## slab of GaN(0001) passivated with OH on ¾ of its uppermost Ga atoms and H₂O on the remaining ¼, at an added HF coverage of 3.8 per nm², lateral cell area of 1.05 nm²
r2SCAN+rVV10 results
remark: a rebuilt layer, which a real surface needn't reach; the polar slab has an unscreened field; the starting surface has a lower form
pre-modification mean Bader charge of surface N that becomes bonded to 1 added H: -1.66 e
mean atoms-in-molecules (AIM) Bader charge after the modification for surface N having 1 added H in its coordination shell: -1.51 e
mean interatomic distance, prior to modification, along the N–Ga back bonds that stay intact, for surface N binding 1 added H: 1.945 Å
mean interatomic distance along intact N–Ga back bonds in the modified surface, for surface N binding 1 added H: 1.939 Å

## the gas-phase reaction Si(OCH3)3(CH2CH2CH3) + C6H5OH → Si(OCH3)2(OC6H5)(CH2CH2CH3) + CH3OH, second reactant: a molecular model of a phenolic hydroxyl; surface modeled: an oxidised carbon mask, or a resist
ωB97X-D3(BJ) results
molar reaction entropy Δ_rS at T = 298 K and p = 1 bar: -24.0 J/(mol K)
ΔZPE_rxn: -0.8 kJ/mol

## dissociation of adsorbed CCHCHCHCHC into adsorbed CCHCHCCHC and H on Ru(10-11)
harmonic transition-state theory on optB88-vdW//rev-vdW-DF2 results
remark: the same calculation in rev-vdW-DF2 missed its lab check on barriers
log₁₀ of the forward rate constant k_f (s⁻¹) at 200 °C: 11.1
log₁₀ of the forward rate constant k_f (s⁻¹) at 300 °C: 11.5
log₁₀ of the forward rate constant k_f (s⁻¹) at 400 °C: 11.8
common logarithm of the rate constant of the back reaction in s⁻¹ per site, at 300 °C and unit coverages: 6.8

## zinc-blende GaAs in F-43m, Zn on Ga's site, charge -1, no free-carrier scattering
HSE06 (partly with r2SCAN force constants) + T-matrix and Boltzmann transport results
remark: the same calculation in r2SCAN missed its lab check on dopants that give free carriers; the defect's scattering is probably a little low; the change in the bonds probably reaches beyond the atoms calculated
n_defect for a 10% reduction in κ_L at 300 K: 8.2e+19 per cm³

## methylated a-SiO₂ slab modeling SiOCH, bearing 2.8 Si-CH₃ groups and 1.4 OH groups per nm², reaction HCOOH → O2CH* + H* (by O-H scission, opening one of the surface's Si-O bonds), lateral cell area: 1.45 nm²
ωB97M-V//r2SCAN+rVV10 results
remark: r2SCAN+rVV10 missed its lab check on barriers; one patch of a glass that a learned potential made; the slab may have a lower form
E_TS − E_IS, with the adsorbed state as initial state (IS): 1.69 eV
saddle-point energy relative to the isolated reactants: 0.92 eV

## ScCp3 adsorbed on bare Cu(111), 1.14 intact molecules per nm²
r2SCAN+rVV10 results
remark: this method missed its lab check; partly dissociated, with a bond stretched by over 18%
E_slab+ads − E_slab − E_ads,free: -1.29 eV

## Si, complex of an interstitial H atom and an interstitial C atom (Hᵢ–Cᵢ), charge 0, C1 symmetry, local vibrational mode: the 5th highest of 7
r²SCAN results
harmonic vibrational wavenumber: 725 1/cm
harmonic frequency with ¹³C substituted for ¹²C at the defect C atom: 706 1/cm

## one additional H atom incorporated in an amorphous Ti₄₂Si₈N₅₀ matrix, one supercell, highest-energy transition state of the easiest percolating path, with Ti atoms at 1.84, 2.00 and 2.14 Å, ZPE not included
RPBE on rescaled r2SCAN geometries results
remark: not checked against measurements; for H in metallic glasses such barriers are mostly above the measured ones; a learned potential made the glass
permeability activation energy E_Φ per atom referenced to H₂(g): 1.42 eV
diffusivity activation energy (E_a): 1.93 eV

## amorphous HfO₂ with 6.7 OH/nm², reaction PH3 → PH2* + H*, surface cell area 1.19 nm², p = 10 Pa
transition-state theory on HSE06-D3(BJ)//r2SCAN+rVV10 results
remark: r2SCAN+rVV10 missed its lab check on sticking probabilities; a lower path may exist; one patch of a glass that a learned potential made; other bonds change too; the product can fall back, so it assumes a further step that takes 1 s; with estimated vibrations
log10 of the site-normalized net reaction rate in s⁻¹ at 150 °C, with competing channels neglected: -25.6
log10 of the site-normalized net reaction rate in s⁻¹ at 250 °C, with competing channels neglected: -22.9
log10 of the site-normalized net reaction rate in s⁻¹ at 350 °C, with competing channels neglected: -21.1
log10 of the site-normalized net reaction rate in s⁻¹ at 450 °C, with competing channels neglected: -19.8

## the gas-phase reaction Hf(MeCp)(NEt2)3 → Hf(MeCp)(NEt2)2 + NEt2
PBE0-D3(BJ) results
d(Hf-N) to the leaving ligand in the reactant: 2.063 Å
total Wiberg-Mayer bond order to the leaving ligand: 0.92
k_rel (relaxed force constant) of the bond undergoing dissociation: 274 N/m
QTAIM charge of the leaving ligand in the reactant: -0.62 e
electronic dissociation energy with fragments kept at their geometries in the reactant: 404 kJ/mol

## amorphous InGaZnO4, Ga atom (neighbours O at 1.79, 1.83 and 1.88 Å; H at 1.64 Å; nearest metal Ga at 2.94 Å; 1.64 Å from the defect) at an O vacancy holding one H (charge -1; as H on metal; the missing O was bonded to 1 In, 2 Ga and 1 Zn; nearest metals Zn at 1.8 Å, Ga at 2.2 Å, Ga at 2.4 Å, In at 2.5 Å and Ga at 2.9 Å)
LAK ΔSCF on r2SCAN geometries results
remark: not checked against measurements; a learned potential made the glass; it may ionize in a larger cell; metals trap two of the electrons, and in HSE06 such forms are almost never as stable as charge +1; includes a lasting rearrangement of the glass; without the cell's charged background, about 0.2 eV higher per unit of positive charge
ΔBE(Ga 2p) relative to the Ga mean in the defect-free film: -0.03 eV

## Ir(111) (clean surface), C atom (in C2H6NSi; bonded to 3 H and N; one of 2 alike) of reacted SiH3(NMe2) (split into C2H6NSi (on Ir) and 3 × H (on Ir)), coverage 0.98 × 10¹⁴ cm⁻²
r2SCAN on r2SCAN+rVV10 geometries results
remark: other products may be lower
ground-state partial charge on C from Bader analysis: 0.44 e

## bare Mo(110) slab, reaction Mo(NMe2)4 → Mo(NMe2)3* + NMe2* (Mo(NMe2)4 = tetrakis(dimethylamido)molybdenum), lateral cell area: 1.12 nm²
RPBE//r2SCAN+rVV10 results
remark: not checked against measurements; other bonds change too
energy of the adsorbed products relative to the separated reactants: -1.34 eV

## gaseous TiCl4(AsH3)⁺, doublet, cation of: (arsine)tetrachlorotitanium
ωB97X-D3(BJ) results
energy of zero-point vibrations: 0.835 eV

## β-Si₃N₄, complex of an interstitial H atom and a Ti atom occupying a Si lattice site (Hᵢ–Ti_{Si}), charge -2, spin 1/2, about Cs symmetry, nucleus: N with 2 Si at 1.69 Å and 1 Ti at 2.07 Å, 2.07 Å from the atom with the most spin
HSE06 results
¹⁴N HFC principal value A_ii (lowest in magnitude): -4.88 MHz
intermediate-magnitude principal value of the ¹⁴N hyperfine tensor: -5.55 MHz
¹⁴N HFC tensor principal value of greatest magnitude: -6.81 MHz
core-polarization contribution to the ¹⁴N isotropic hyperfine coupling constant: 0.28 MHz

## removal of one oxygen atom from an isolated TeO(OH) molecule to leave Te(OH)
ωB97M-V//ωB97X-D3(BJ) results
remark: not checked against measurements
0 K bond dissociation energy: 3.69 eV

## freestanding (-111)-oriented monoclinic Hf₀.₅Zr₀.₅O₂ (P21/c) thin film with a thickness of 6 cation layers, alternating planes of hafnium and zirconium, 2 by 1 cell, pristine surfaces
r2SCAN+rVV10 results
remark: not checked against measurements
surface stress component parallel to the 13.45 Å lattice vector (positive = tensile): 3.74 N/m
surface stress component perpendicular to the 13.45 Å axis (positive in tension): 2.28 N/m
absolute off-diagonal component of the surface stress tensor, with one axis along the 13.45 Å cell edge: 0.14 N/m

## amorphous WO₃ with an OH density of 4.1 nm⁻², as a model of native W oxide, reaction MoO2Cl2 → MoO2Cl* + Cl*, surface cell area 1.46 nm², p = 10 Pa
transition-state theory on optB88-vdW//r2SCAN+rVV10 results
remark: r2SCAN+rVV10 missed its lab check on sticking probabilities; one patch of a glass that a learned potential made; the product can fall back, so it assumes a further step that takes 1 s; the saddle may be that of another motion; with estimated vibrations
log10 of the site-normalized net reaction rate in s⁻¹ at 150 °C, with competing channels neglected: -6.6
log10 of the site-normalized net reaction rate in s⁻¹ at 250 °C, with competing channels neglected: -8.0
log10 of the site-normalized net reaction rate in s⁻¹ at 350 °C, with competing channels neglected: -8.9
log10 of the site-normalized net reaction rate in s⁻¹ at 450 °C, with competing channels neglected: -9.6

## free pair of neutral beryllium and oxygen atoms, zero of energy at infinitely separated atoms, lowest electronic state obtained
scalar-relativistic CCSD(T) results
remark: not checked against measurements
interaction potential at an internuclear distance of 0.4 Å: 171.7 eV
interaction potential at an internuclear distance of 0.45 Å: 129.2 eV
interaction potential at an internuclear distance of 0.5 Å: 100.5 eV
interaction potential at an internuclear distance of 0.6 Å: 63.53 eV
interaction potential at an internuclear distance of 0.7 Å: 36.22 eV
interaction potential at an internuclear distance of 0.8 Å: 18.21 eV

## dissociation of adsorbed SiF₃CH₃ into adsorbed SiF₂CH₃ and an adsorbed F atom on Ni-terminated δ-Ni₂Si(100) (axes b < a < c)
optB88-vdW//rev-vdW-DF2 results
remark: not checked against measurements
reaction energy relative to isolated adsorbed species, without coadsorbate interactions: 0.21 eV

## bare Al(111), surface Al atom (bonded to 9 Al, and to P of the adsorbate; 0.2 Å above the adsorbate-free surface's top heavy atom) beside intact adsorbed PH3, coverage 0.91 per nm²
r2SCAN on r2SCAN+rVV10 geometries results
ground-state partial charge on Al from Bader analysis: 0.42 e
final-state partial charge on Al from Bader analysis, including the charge of the core hole: -0.92 e

## non-crystalline In–Ga–Zn oxide with [In]:[Ga]:[Zn] = 2:1:1, Zn atom (bonded to 4 O; to 5 O without the defect; 2.61 Å from the defect) at an O vacancy holding one H (charge +1; as H on metal; the missing O was bonded to 1 In, 1 Ga and 1 Zn; nearest metals Ga at 1.8 Å, In at 2.3 Å, Zn at 2.6 Å, Ga at 3.3 Å and Zn at 3.5 Å)
HSE06 on r2SCAN geometries results
remark: such values missed their lab check; a learned potential made the glass
QCC C_Q for Zn-67: 31.1 MHz

## 4H-SiC, complex of a P atom occupying a Si lattice site and a N atom occupying a C lattice site (P_{Si}–N_{C}), 4H polytype, charge 0, on the C site with 4 Si at 1.88 to 1.90 Å and the Si site with 4 C at 1.88 to 1.89 Å, atom: N with 3 Si at 1.78 Å, part of the defect
PBEsol ΔSCF on r2SCAN geometries results
remark: such values missed their lab check
N 1s core-level binding energy shift relative to substitutional N on the C site in charge state +1: -1.78 eV

## BP in #216, 90-degree Shockley partial, Burgers vector 1/6⟨112⟩, line along ⟨110⟩, glide plane (111), core structure: glide set, with the single-period reconstruction, dipole array with cores 16 Å apart
r²SCAN results
remark: not checked against measurements; the cell has little or no gap, so it may not be converged
θ_min at the B core: 97 deg
upper limit of the bond-angle range at the B core: 134 deg